- MgZn2O3 [P6_3mc], Ga incorporated on the Zn sublattice (site 2 of 2), substitution level 1/12: DFT-LDA (remark: doubtful: it includes the strain energy of another functional's geometry) substitution energy 0.11 eV